Simulation summary

non-crystalline InGaZnO4 formed by cooling at 3 kelvin per picosecond, O atom (bonded to 1 In and 3 Ga at 1.91 to 2.30 Å), pristine, quenched model 7 by r2SCAN (remark: such values missed their lab check; a learned potential made the glass) → NQCC C_Q for ¹⁷O 2.71 MHz, η_Q 0.49
amorphous SiO2 with 4.1 OH per nm², reaction O-H* + RuO4 → O-RuO3(OH)* at a full inhibitor layer of butyl(dimethylamino)dimethylsilane (bound by SiMe2(nBu)(NMe2) + H* → SiC6H15* + C2H7N; 2.1 per nm²), less one molecule per cell,, 1.45 nm² cell, gas at 10 Pa by transition-state theory on optB88-vdW//r2SCAN+rVV10 (remark: not checked against measurements; one patch of a glass that a learned potential made; the product can fall back, so it assumes a further step that takes 1 s; the slab has a lower form; with estimated vibrations) → lg(r_net / s⁻¹) per site, competing pathways excluded, T = 150 °C -22.6, lg(r_net / s⁻¹) per site, competing pathways excluded, T = 250 °C -20.6, lg(r_net / s⁻¹) per site, competing pathways excluded, T = 350 °C -19.2